Computed values

Formula & Space group & Case & Method & Remark & Near-Fermi-level density of states (DOS, window half-width ≈ 0.2 eV) [states/eV per atom] \\
\hline
MnAu2Ag6 & C2/m, #12 & (001) face, 18.1 Å film & DFT (PBEsol) & doubtful & 0.352 \\
Y2CuO4 & Cmce, #64 & (110) face, 12.3 Å film & hybrid DFT (HSE06) & - & 0.146 \\